Computed values

According to PBEsol on r²SCAN geometries, vacancy-mediated Al diffusion in ZrN in No. 225 (on the N sublattice, in a pair with one N vacancy) (remark: not checked against measurements; activation energies built on it missed their lab check) has an E_m (3D) of 2.56 eV and a peak energy of the highest impurity–vacancy exchange step, measured from the most strongly bound impurity–vacancy pair of 2.56 eV.
At the RPBE level, Pt-Si divacancy in Pt2Si in I4/mmm (remark: the same calculation in r2SCAN missed its lab check on diffusion in compounds) shows an activation energy for migration within the ab plane of 0.95 eV, a sum of defect formation energy and basal-plane migration barrier, stoichiometric crystal at 300 °C of 3.01 eV and a migration energy in the basal plane, referenced to the lowest-energy metastable state on the migration path of 0.78 eV.